Q: What does r²SCAN+rVV10 give for a stack of amorphous Al2O3 on monolayer MoS2 (interface number 1) (remark: one small model of the interface; the same calculation in HSE06 missed its lab check)?
A: The valence band offset (VBM of monolayer MoS2 less that of amorphous Al2O3) is 0.01 eV and the conduction band offset (CBM of amorphous Al2O3 less that of monolayer MoS2) is 2.55 eV.

Task: estimate the TASK result for a stack of amorphous SiO2 on amorphous InGaZnO4 (model 2) (interface number 1) (remark: one small model of the interface; the same calculation in HSE06 missed its lab check).
Answer: valence band maximum of amorphous InGaZnO4 relative to that of amorphous SiO2 1.70 eV and conduction band offset (CBO) of amorphous SiO2 relative to amorphous InGaZnO4, positive if the SiO2 CBM is higher 4.33 eV

Q: What does rev-vdW-DF2 with spin-orbit coupling give for the 2D heterojunction of monolayer BN and polar α-In2Se3-structured monolayer Al2Se3 (√7×√7 on √3×√3 cells, rotated by 11°, the polar layer strained to fit, the polar layer's dipole towards BN, which lies on its fourfold side) (remark: not checked against measurements)?
A: The valence band maximum of BN relative to that of the polar layer is -1.107 eV and the valence band edge E_v of BN referenced to the vacuum level beneath the polar layer is -7.839 eV.

Q: What does TASK give for a stack of Al2O3 on In-terminated InAs(001) (interface 1, the upper cation-terminated (001) face of InAs against Al2O3) (remark: one small model of the interface; the same calculation in HSE06 missed its lab check)?
A: The valence band offset, E_VBM(InAs) − E_VBM(a-Al2O3) is 1.86 eV and the conduction band edge offset between InAs and amorphous Al2O3 (positive when the InAs edge is lower) is 3.68 eV.

Task: estimate the TASK result for a Si3N4/Si(001) stack (interface number 1) (remark: one small model of the interface; the same calculation in HSE06 missed its lab check).
Answer: VBO, Si relative to a-Si3N4, E_v(Si) − E_v(a-Si3N4) 1.40 eV and conduction band step going from Si up to amorphous Si3N4 2.11 eV

Task: estimate the HSE06 hybrid DFT result for a stack of Al2O3 on 4H-SiC(0001) (interface 2, the C face, (000-1), of 4H-SiC against Al2O3) (remark: one small model of the interface; this method missed its lab check).
Answer: valence band offset (VBM of 4H-SiC less that of amorphous Al2O3) 2.45 eV and conduction band offset (CBM of amorphous Al2O3 less that of 4H-SiC) -0.14 eV

Task: estimate the HSE06 on r²SCAN+rVV10 geometries result for 1L-WS2 on polar 1L-CuInP2Se6 (cells: 2×2 on 1×1, polar layer: strained to match, dipole toward WS2, Cu side at the interface) (remark: not checked against measurements).
Answer: valence band maximum of WS2 relative to that of the polar layer -0.148 eV, valence band edge E_v of WS2 referenced to the vacuum level beneath the polar layer -6.497 eV, CBM offset ΔE_CBM of WS2 referenced to the polar layer -0.007 eV and E_CB of WS2 on the vacuum scale (zero in the vacuum beneath the polar layer) -4.168 eV

Task: estimate the HISS result for a stack of amorphous ZrO2 on amorphous Al2O3 (interface 2) (remark: one small model of the interface; the same calculation in HSE06 missed its lab check).
Answer: valence band maximum of amorphous ZrO2 relative to that of amorphous Al2O3 -0.32 eV and conduction band offset (CBO) of amorphous Al2O3 relative to amorphous ZrO2, positive if the Al2O3 CBM is higher 0.97 eV

Task: estimate the r2SCAN meta-GGA result for a stack of SiO2 on Si3N4 (interface 2) (remark: one small model of the interface; the same calculation in HSE06 missed its lab check).
Answer: valence band maximum of amorphous Si3N4 relative to that of amorphous SiO2 2.10 eV and conduction band offset (CBO) of amorphous SiO2 relative to amorphous Si3N4, positive if the SiO2 CBM is higher 0.71 eV

Q: What does HSE06 hybrid DFT give for an amorphous HfO2 layer deposited on amorphous InGaZn4O7 (interface number 2) (remark: one small model of the interface; this method missed its lab check)?
A: The valence band maximum of amorphous InGaZn4O7 relative to that of amorphous HfO2 is 0.02 eV and the conduction band offset (CBO) of amorphous HfO2 relative to amorphous InGaZn4O7, positive if the HfO2 CBM is higher is 3.06 eV.

Q: What does TASK give for a stack of nitrided SiO2 on Si(110) (interface 2) (remark: one small model of the interface; the same calculation in HSE06 missed its lab check)?
A: The VBO, Si relative to a-SiO2, E_v(Si) − E_v(a-SiO2) is 3.44 eV and the conduction band step going from Si up to amorphous SiO2 is 4.05 eV.

Task: estimate the rev-vdW-DF2 result for monolayer ZrS2 on a polar monolayer of α-In2Se3-type Ga2Se3 (1×1 on 1×1 cells, the polar layer strained to fit, the polar layer's dipole away from ZrS2, which lies on its sixfold side) (remark: not checked against measurements).
Answer: valence band maximum of ZrS2 relative to that of the polar layer -0.730 eV, valence band edge E_v of ZrS2 referenced to the vacuum level beneath the polar layer -5.389 eV, CBM offset ΔE_CBM of ZrS2 referenced to the polar layer -0.560 eV and E_CB of ZrS2 on the vacuum scale (zero in the vacuum beneath the polar layer) -4.294 eV

Task: estimate the r2SCAN meta-GGA result for an amorphous La2O3 layer deposited on amorphous HfO2 (interface number 1) (remark: one small model of the interface; the same calculation in HSE06 missed its lab check).
Answer: valence band maximum of amorphous La2O3 relative to that of amorphous HfO2 0.57 eV and conduction band offset (CBO) of amorphous HfO2 relative to amorphous La2O3, positive if the HfO2 CBM is higher 0.15 eV

Q: What does r²SCAN+rVV10 give for 1L-HfSe2 on polar 1L-CuInP2Se6 (HfSe2(√3×√3)/polar layer(1×1), interlayer twist 30°, polar layer strained to commensurability, its Cu side at the interface, its dipole toward the interface) (remark: not checked against measurements)?
A: The valence band maximum of HfSe2 relative to that of the polar layer is -0.137 eV, the valence band edge E_v of HfSe2 referenced to the vacuum level beneath the polar layer is -6.221 eV, the CBM offset ΔE_CBM of HfSe2 referenced to the polar layer is -0.553 eV and the E_CB of HfSe2 on the vacuum scale (zero in the vacuum beneath the polar layer) is -5.277 eV.

Task: estimate the TASK result for a stack of SiO2 on Ge(001) (interface 1) (remark: one small model of the interface; the same calculation in HSE06 missed its lab check).
Answer: VBO, Ge relative to a-SiO2, E_v(Ge) − E_v(a-SiO2) 3.02 eV and conduction band step going from Ge up to amorphous SiO2 4.75 eV

Task: estimate the TASK result for a stack of La-doped HfO2/SiO2 on Si(001) (interface 4, the lower (001) face of Si against SiO2) (remark: one small model of the interface; the same calculation in HSE06 missed its lab check).
Answer: VBO, Si relative to a-SiO2, E_v(Si) − E_v(a-SiO2) 3.47 eV and conduction band step going from Si up to amorphous SiO2 4.03 eV

Task: estimate the HISS result for a stack of amorphous SiO2 on β-Ga2O3(010) (interface number 2) (remark: one small model of the interface; the same calculation in HSE06 missed its lab check).
Answer: valence band offset (VBM of β-Ga2O3 less that of amorphous SiO2) -0.28 eV and conduction band offset (CBM of amorphous SiO2 less that of β-Ga2O3) 3.46 eV

Task: estimate the HSE06 hybrid DFT result for an amorphous Al2O3 layer deposited on amorphous InGaZnO4 (interface number 2) (remark: one small model of the interface; this method missed its lab check).
Answer: valence band maximum of amorphous InGaZnO4 relative to that of amorphous Al2O3 -0.13 eV and conduction band offset (CBO) of amorphous Al2O3 relative to amorphous InGaZnO4, positive if the Al2O3 CBM is higher 2.95 eV

Task: estimate the r2SCAN meta-GGA result for a Si2N2O/Si(001) stack (interface number 1) (remark: one small model of the interface; the same calculation in HSE06 missed its lab check).
Answer: VBO, Si relative to a-Si2N2O, E_v(Si) − E_v(a-Si2N2O) 1.14 eV and conduction band step going from Si up to amorphous Si2N2O 2.17 eV

Task: estimate the HISS result for a ZrO2/SiO2/Si(001) stack (interface 3, the second interface of SiO2 with ZrO2) (remark: one small model of the interface; the same calculation in HSE06 missed its lab check).
Answer: valence band maximum of amorphous SiO2 relative to that of amorphous ZrO2 -0.66 eV and conduction band offset (CBO) of amorphous ZrO2 relative to amorphous SiO2, positive if the ZrO2 CBM is higher -2.03 eV

Task: estimate the r2SCAN meta-GGA result for a stack of Al2O3/SiO2 on Si(001) (interface 1, the upper (001) face of Si against SiO2) (remark: one small model of the interface; the same calculation in HSE06 missed its lab check).
Answer: VBO, Si relative to a-SiO2, E_v(Si) − E_v(a-SiO2) 3.21 eV and conduction band step going from Si up to amorphous SiO2 2.40 eV

Task: estimate the TASK result for a stack of SiO2 on Si0.75Ge0.25(001) strained to Si (interface number 2) (remark: one small model of the interface; the alloy is an ordered stand-in; the same calculation in HSE06 missed its lab check).
Answer: valence band offset, E_VBM(Si0.75Ge0.25) − E_VBM(a-SiO2) 4.13 eV and conduction band edge offset between Si0.75Ge0.25 and amorphous SiO2 (positive when the Si0.75Ge0.25 edge is lower) 3.53 eV

Task: estimate the rev-vdW-DF2 with spin-orbit coupling result for monolayer WS2 on a polar monolayer of α-In2Se3-type Al2Se3 (2×2 on √3×√3 cells, rotated by 30°, the polar layer strained to fit, the polar layer's dipole away from WS2, which lies on its sixfold side) (remark: not checked against measurements).
Answer: valence band maximum of WS2 relative to that of the polar layer 0.596 eV and valence band edge E_v of WS2 referenced to the vacuum level beneath the polar layer -3.882 eV

Task: estimate the rev-vdW-DF2 result for the 2D heterojunction of monolayer HfSe2 and polar α-In2Se3-structured monolayer Ga2Se3 (1×1/1×1 stacking, polar layer strained to match, polarization pointing toward HfSe2 on its tetrahedral side) (remark: not checked against measurements; rough, as the gap is nearly or fully closed).
Answer: valence band maximum of HfSe2 relative to that of the polar layer -0.487 eV, valence band edge E_v of HfSe2 referenced to the vacuum level beneath the polar layer -6.505 eV, CBM offset ΔE_CBM of HfSe2 referenced to the polar layer -1.018 eV and E_CB of HfSe2 on the vacuum scale (zero in the vacuum beneath the polar layer) -6.020 eV